Computed values

isolated neutral N–Y diatomic system, for the lowest-energy unrestricted determinant found by scalar-relativistic r2SCAN → net unpaired electron count at an internuclear distance of 1 Å 0.00, net unpaired electron count at an internuclear distance of 1.1 Å 0.00, net unpaired electron count at an internuclear distance of 1.2 Å 0.00, net unpaired electron count at an internuclear distance of 1.3 Å 0.00, net unpaired electron count at an internuclear distance of 1.4 Å 0.00, net unpaired electron count at an internuclear distance of 1.5 Å 0.00
clean (110) surface of RuAl, surface Ru atom (bonded to H, 6 Al and 4 Ru; 0.1 Å above the adsorbate-free surface's top heavy atom) beside intact adsorbed SiMe4, areal coverage of 1.00 per square nanometer by PBEsol ΔSCF on r2SCAN+rVV10 geometries (remark: its lab check passed, but had no case like this; its calibration, in a metal, may not carry over) → ruthenium 3d5/2 electron binding energy below the Fermi level after calibration against a single experimental peak 278.63 eV
SiHBr3 on the Mo/Si-terminated (110) surface of tetragonal MoSi2 by optB88-vdW//rev-vdW-DF2 (remark: the same calculation in rev-vdW-DF2 missed its lab check on binding energies) → harmonic ΔG_ads at 200 °C, 10 Pa -1.12 eV, harmonic ΔG_ads at 300 °C, 10 Pa -0.86 eV, harmonic ΔG_ads at 400 °C, 10 Pa -0.60 eV
gas-phase ion-pair formation e⁻ + Sn(OtBu)4 → Sn(OtBu)3⁻ + OtBu⁺ (rearranged) + e⁻ by r2SCAN-D4//ωB97X-D3(BJ) (remark: not checked against measurements) → Eth (thermochemical, 0 K) 6.17 eV
plasma-free ALD of Ir metal on Ir(111) by successive pulses of Ir(CH2CHCH2)3, O2 and CH3OH, doses: 10 Pa for 2 s then 100 Pa for 10 s then 100 Pa for 10 s, with 5 s purges by a mean-field microkinetic model on rev-vdW-DF2 (worse than guessing on published processes) (remark: this model missed its lab check; the precursor already loosens a ligand as it lands; the model has no sink for the precursor's carbon, so any that stays limits growth; etching; that may be false, as this functional puts deposition too far uphill; the outcome rests on a by-product's vapour pressure, which is very unsure; etching may be this functional's error) → net Ir gain per ALD cycle at a substrate temperature of 400 °C -6.0 atoms/nm²
reaction Ru(C6H6)(chd)* → Ru(cyclo[CH2CHCHCHCHCH])(C6H6)* + H* on Ru(0001) precovered with 7.5 NH per nm², 1.59 nm² cell, chd: 1,3-cyclohexadiene by rev-vdW-DF2 → C-H separation at the saddle point for the dissociating bond 1.62 angstrom, magnitude of the imaginary vibrational wavenumber at the saddle point, slab kept rigid 930 cm-1, Q_ads^TS (Bader, net) -0.17 e, zero-point energy correction to the forward activation energy -0.20 eV
reaction Mo(CH3NCH2)(N(CH3)2)3* → Mo(N(CH3)2)3* + CH3NCH2* on Si-terminated Mo3Si(110) by rev-vdW-DF2 (remark: this method missed its lab check) → forward barrier Ea,fwd, referenced to the adsorbed reactant 0.27 eV
SiMe2(NMe2)2 adsorbed on bare β-Mo2N(001), coverage 0.69 per nm², intact by rev-vdW-DF2 (remark: the same calculation in r2SCAN+rVV10 missed its lab check; the surface is metastable, as it has a lower form) → ΔE_ads (negative means binding) -1.78 eV